First-principles data

We ran HSE on a ZrRh3Ge2(10-10) slab in P63/mmc (slab thickness = 11.0 Å) and found that its E_vac − EF is 4.58 eV.
We ran HSE on an YPd2Sb(11-20) slab in P63/mmc (slab thickness = 11.3 Å) and found that its E_vac − EF is 4.05 eV.
We ran GGA-PBEsol on a Fe2AlSi(110) slab in P4/mmm (slab thickness = 7.9 Å) and found that its E_vac − EF is 4.92 eV.
We ran vdW-DF3-opt2 on an Y3NiZn2Al3(10-10) slab in P-62m (slab thickness = 12.0 Å) and found that its E_vac − EF is 3.32 eV.
When a thin film exposing the (10-10) face of Mn2Ge (approximately 14 Å thick) is calculated with HSE (remark: doubtful), the E_vac − EF is 4.14 eV.
We ran MS-PBEl on a thin film exposing the (11-20) face of Sr2LaTe3 (~9 Å thick ({110} of the parent cubic lattice)) (remark: doubtful) and found that its E_vac − EF is 2.62 eV.
When a VMo5(100) slab in Cmmm (slab thickness = 8.8 Å) is calculated with vdW-DF3-opt2, the E_vac − EF is 4.82 eV.
We ran r2SCAN+SOC on the (110) surface of Pd5Au4Bi in P4/mmm (9.5 Å film) and found that its E_vac − EF is 4.93 eV.
We ran r²SCAN on a ZrNi5B2(100) slab in Immm (slab thickness = 6.7 Å) and found that its E_vac − EF is 4.44 eV.
We ran r²SCAN on a PtAg8(001) slab in I4/mmm (slab thickness = 6.0 Å) and found that its E_vac − EF is 4.38 eV.
When an Y3IrPd2Al3(10-10) slab in P-62m (slab thickness = 18.1 Å) is calculated with HISS, the E_vac − EF is 2.98 eV.
When a Fe2Co5Ge(100) slab in Pbam (slab thickness = 9.7 Å) is calculated with r²SCAN, the E_vac − EF is 4.18 eV.
When the (100) surface of NiAsS in Pca21 (11.2 Å film) is calculated with DFT-LDA, the E_vac − EF is 5.05 eV.
When the (110) surface of CaLa2Zn in P4mm (12.9 Å film) is calculated with r²SCAN, the E_vac − EF is 2.82 eV.
We ran HSEsol+SOC on a BaInP(100) slab in P4/nmm (slab thickness = 11.3 Å) and found that its E_vac − EF is 3.35 eV.
We ran mBEEF on a BaPd2Ga(10-10) slab in P63/mmc (slab thickness = 7.6 Å) and found that its E_vac − EF is 3.10 eV.
We ran HSEsol on a Pt3Pd2(110) slab in I4/mmm (slab thickness = 5.8 Å) and found that its E_vac − EF is 5.62 eV.
We ran r2SCAN+rVV10 on an ultrathin sheet of PtPdTe3S (remark: doubtful) and found that its E_vac − EF is 4.38 eV.
When an Y2Sc2Ge2N(100) slab in I4/mmm (slab thickness = 8.5 Å) is calculated with HSE, the E_vac − EF is 3.15 eV.
We ran r2SCAN+rVV10 on a W2Mo8Cr(001) slab in C2/m (slab thickness = 13.4 Å) and found that its E_vac − EF is 3.93 eV.
We ran HSE on a Ti2In3(100) slab in P4/m (slab thickness = 10.1 Å) and found that its E_vac − EF is 4.14 eV.
We ran DFT-LDA on a Hf2MnIr(110) slab in P4/mmm (slab thickness = 11.2 Å) and found that its E_vac − EF is 4.07 eV.
When a BaCd2(110) slab in Imma (slab thickness = 8.8 Å) is calculated with r²SCAN, the E_vac − EF is 2.80 eV.
We ran GGA-PBEsol on the (110) surface of TaRuFeAl in F-43m (4.2 Å film) (remark: doubtful) and found that its E_vac − EF is 4.57 eV.
When a Ta5RhPt4(101) slab in P4/mmm (slab thickness = 8.3 Å) is calculated with EV93, the E_vac − EF is 3.96 eV.
When a thin film exposing the (110) face of ScPt (thickness ≈ 14 Å, Pd substituted for the outermost Pt) is calculated with GGA-PBEsol, the E_vac − EF is 3.69 eV.
We ran HSE on a thin film exposing the (110) face of MgY2Au (thickness ≈ 8 Å, Pd substituted for the outermost Au) and found that its E_vac − EF is 3.35 eV.
We ran HSEsol on a thin film exposing the (10-10) face of Hf6AgSb2 (thickness: approx. 13 Å, indexing: ordered cell, substitution: Zr for outermost Hf) and found that its E_vac − EF is 4.00 eV.
We ran r²SCAN on a Fe2HfSi2(010) slab in Pbcm (slab thickness = 13.9 Å) (remark: doubtful) and found that its E_vac − EF is 4.27 eV.
When a LaTaGe(100) slab in P4/nmm (slab thickness = 8.1 Å) is calculated with r²SCAN, the E_vac − EF is 3.22 eV.
When a MgPdAuZn(110) slab in F-43m (slab thickness = 13.3 Å) is calculated with HSEsol, the E_vac − EF is 4.39 eV.
When Ga replacing Zn in a sheet of ZnIn2Se4 (substituted fraction x = 1/4) is calculated with DFT-LDA (remark: doubtful), the E_vac − EF is 5.49 eV.